Calculated properties

| Formula | Case | Functional | Remark | log10 of the reactive sticking probability at 300 °C, assuming no blocking by the layer |
|---|---|---|---|---|
| decomposition of adsorbed HCOOH to adsorbed HCO and adsorbed OH on Mo(110) with 5.3 preadsorbed Cl atoms per nm² | simulation cell of 1.12 nm² in the surface plane | harmonic transition-state theory on rev-vdW-DF2 | this method missed its lab check on clean surfaces' barriers; the layer rearranges into a higher form than its reference, and a lower one may exist; any barrier to entering the layer is left out | 0.0 |